Within r2SCAN meta-GGA, an In atom (bonded to 6 O; to 5 O without the defect; 3.61 Å from the defect) at an O vacancy holding one H (charge +1; as H on metal; the missing O was bonded to 1 In, 2 Ga and 1 Zn; nearest metals Ga at 1.7 Å, In at 2.5 Å, Ga at 2.6 Å, Zn at 2.7 Å and Ga at 3.4 Å) in low-density non-crystalline InGaZnO4 (mass density 5.53 g/cm³) (remark: such values missed their lab check, which had only other elements; a learned potential made the glass) is found to have a QCC C_Q for In-115 of 176 MHz and an electric field gradient asymmetry parameter of 0.71.